DFT results

RPBE//r2SCAN+rVV10 predicts that dicarbonyl(cyclopentadienyl)(ethyl)ruthenium adsorbed on disordered RuO$_{2}$ layer on Ru(0001), with 3.8 OH per nm² (a model of ruthenium's native oxide) (1.57 nm² cell) (remark: not checked against measurements; its electronic state is in doubt; one patch of a glass that a learned potential made) has a non-dissociative adsorption energy (negative if bound) of 0.49 eV.
ωB97M-V//r2SCAN+rVV10 gives tetrakis(dimethylamido)hafnium adsorbed on a full inhibitor layer of (dimethylamino)trimethylsilane (bound by SiMe3(NMe2) + H* → SiC3H9* + C2H7N; 2.5 per nm²) on amorphous Si$_{2}$N$_{2}$O surface model with NH$_{2}$, OH and NH groups at respective areal densities of 1.7, 3.4 and 3.4 nm⁻² (1.18 nm² cell) (remark: not checked against measurements; one patch of a glass that a learned potential made; the slab has a lower form) a non-dissociative adsorption energy (negative if bound) of -0.84 eV.